Computed values

| crystal | space group | method | result |
|---|---|---|---|
| Mg3TeSe2 | Cc | r2SCAN+rVV10 | mean Bader charge (Mg) 1.64 e; mean Bader charge (Te) -1.59 e; mean Bader charge (Se) -1.66 e |
| IrSc2Y | Pnma | r2SCAN | mean Bader charge (Y) 1.21 e; mean Bader charge (Sc) 1.07 e; mean Bader charge (Ir) -3.36 e |
| ErO6RuSr2 | P21/c | r2SCAN | mean Bader charge (Sr) 1.62 e; mean Bader charge (Er) 2.15 e; mean Bader charge (Ru) 2.15 e; mean Bader charge (O) -1.26 e |
| AgAsI6K2 | R3 | r2SCAN+rVV10 | mean Bader charge (K) 0.85 e; mean Bader charge (Ag) 0.32 e; mean Bader charge (As) 0.65 e; mean Bader charge (I) -0.44 e |
| Ru5RhAl6 | Cmmm | r2SCAN | mean Bader charge (Ru) -2.09 e; mean Bader charge (Rh) -1.99 e; mean Bader charge (Al) 2.07 e |
| AgCsF3 | I4/mcm | r2SCAN | mean Bader charge (Cs) 0.92 e; mean Bader charge (Ag) 1.22 e; mean Bader charge (F) -0.72 e |
| F8Fe2Mn | I-42m | r2SCAN+U | mean Bader charge (Mn) 1.72 e; mean Bader charge (Fe) 2.15 e; mean Bader charge (F) -0.75 e |
| La3S2Te | P-3m1 | r2SCAN+rVV10 | mean Bader charge (La) 1.53 e; mean Bader charge (Te) -1.39 e; mean Bader charge (S) -1.60 e |
| Ba7Sr5Mo4N16 | P21 | r2SCAN | mean Bader charge (Ba) 1.42 e; mean Bader charge (Sr) 1.50 e; mean Bader charge (Mo) 2.06 e; mean Bader charge (N) -1.60 e |
| Ge4La2PtRh3 | P-4m2 | r2SCAN | mean Bader charge (La) 1.60 e; mean Bader charge (Rh) -0.82 e; mean Bader charge (Pt) -0.95 e; mean Bader charge (Ge) 0.05 e |
| NNbSnTi2 | Cmcm | r2SCAN | mean Bader charge (Ti) 1.29 e; mean Bader charge (Nb) 0.66 e; mean Bader charge (Sn) -1.36 e; mean Bader charge (N) -1.89 e |
| Cl6CsNbRb | P-31c | r2SCAN+rVV10 | mean Bader charge (Cs) 0.89 e; mean Bader charge (Rb) 0.89 e; mean Bader charge (Nb) 2.22 e; mean Bader charge (Cl) -0.67 e |
| As4CaMn6 | P-6m2 | r2SCAN | mean Bader charge (Ca) 1.39 e; mean Bader charge (Mn) 0.69 e; mean Bader charge (As) -1.38 e |
| AgPtY2 | P21/m | r2SCAN | mean Bader charge (Y) 1.68 e; mean Bader charge (Pt) -2.12 e; mean Bader charge (Ag) -1.25 e |
| Ce3Cu2Ir2Si4 | Immm | r2SCAN | mean Bader charge (Ce) 1.51 e; mean Bader charge (Ir) -1.46 e; mean Bader charge (Cu) -0.65 e; mean Bader charge (Si) -0.08 e |
| Y3InGa3 | C2/m | r2SCAN | mean Bader charge (Y) 1.52 e; mean Bader charge (In) -0.61 e; mean Bader charge (Ga) -1.32 e |